Computed values

1L-MgCl₂/1L-PtSe₂
functional: r2SCAN+rVV10 with HSE06 band edges
remark: this method failed a lab check: barrier for holes
hole barrier from the lower sheet into the upper: 3.41 eV